With r²SCAN+rVV10, we obtain for Pt3Sn (111) bonded to NiGe (011) (MnP type) an interlayer distance at the interface of 1.90 Å.
With r²SCAN+rVV10, we obtain for In (101) bonded to TeO2 (100) (paratellurite type) an interlayer distance at the interface of 1.63 Å.
With r²SCAN+rVV10, we obtain for V (110) bonded to Y2SiO5 (−111) (X2 oxyorthosilicate type) an interlayer distance at the interface of 1.18 Å.
Calculations on Sn(100) on KTaO3(110) (cubic perovskite structure) with r²SCAN+rVV10 yield an interlayer distance at the interface of 2.13 Å.
Calculations on Zr (0001) bonded to BiOCl (001) (matlockite type) with r²SCAN+rVV10 yield an interlayer distance at the interface of 1.77 Å.
With r²SCAN+rVV10, we obtain for Zr (0001) bonded to Mo2C (111) (ζ-Fe2N type) an interlayer distance at the interface of 1.42 Å.
With r²SCAN+rVV10, we obtain for Cu (001) bonded to BaF2 (110) (fluorite type) an interlayer distance at the interface of 2.44 Å.
Calculations on Ru(0001) on Sr-ended SrZrO3(101) (orthorhombic perovskite structure) with r²SCAN+rVV10 yield an interlayer distance at the interface of 2.39 Å.
With r²SCAN+rVV10, we obtain for Li (110) bonded to ThO2 (110) (fluorite type) an interlayer distance at the interface of 2.68 Å.
Calculations on Ni (111) bonded to ZrO2 (101) (tetragonal zirconia structure) with r²SCAN+rVV10 yield an interlayer distance at the interface of 1.63 Å.
With r²SCAN+rVV10, we obtain for Ir(001) on ScPO4(100) (zircon structure) an interlayer distance at the interface of 1.96 Å.
Calculations on Pd (001) bonded to TaSi2 (11−21) (C40 type) with r²SCAN+rVV10 yield an interlayer distance at the interface of 1.58 Å.
Calculations on TiN(001) on BaWO4(101) (scheelite structure) with r²SCAN+rVV10 yield an interlayer distance at the interface of 2.28 Å.
Calculations on Cr(110) on MgO(001) (rock salt structure) with r²SCAN+rVV10 yield an interlayer distance at the interface of 2.47 Å.
Calculations on Cu (001) bonded to GeO2 (0001) (quartz structure) with r²SCAN+rVV10 yield an interlayer distance at the interface of 2.56 Å.
With r²SCAN+rVV10, we obtain for Pd (111) bonded to Sr-terminated SrSnO3 (010) (orthorhombic perovskite type) an interlayer distance at the interface of 2.38 Å.